Within r²SCAN, La3CoSn (P-1) is found to have a first-neighbor distance r(La–Co) of 2.38 Å and a first-neighbor distance r(Co–Sn) of 2.71 Å.
Within r²SCAN, MoCr2Ga (Ama2) is found to have a shortest Cr–Cr distance of 2.39 Å, a first-neighbor distance r(Mo–Cr) of 2.40 Å and a first-neighbor distance r(Cr–Ga) of 2.65 Å.
Zn4MnTe5 (I-4) was studied in r²SCAN+rVV10, where its first-neighbor distance r(Zn–Te) equals 2.64 Å and its first-neighbor distance r(Mn–Te) equals 2.71 Å.
K2TcBr4Cl2 (C2/m) was studied in r²SCAN+rVV10, where its first-neighbor distance r(Tc–Cl) equals 2.36 Å, its first-neighbor distance r(Tc–Br) equals 2.52 Å and its first-neighbor distance r(K–Cl) equals 3.17 Å.